First-principles data

formula, symmetry, case, theory, result
RhGa4, P-421c, "(110) surface, 10.5 Å film", r2SCAN meta-GGA, vacuum work function 4.54 eV
Zn9CaSr2, No. 12, "neutral strontium vacancy (V_{Sr}), 36-atom cell, chemical potentials of the pure elements", r2SCAN meta-GGA, defect formation energy 1.35 eV
MgHfPt2Bi2, Fdd2, "Zr substituting for Hf, 1 in 4", HISS, calculated occupied-unoccupied gap 0.115 eV
Al5Ga2InN8, No. 25, "neutral nitrogen vacancy (V_{N}) (site 3 of 6), 32-atom cell, chemical potentials of the pure elements", SevenNet-l3i5 (machine-learned potential), defect formation energy 2.97 eV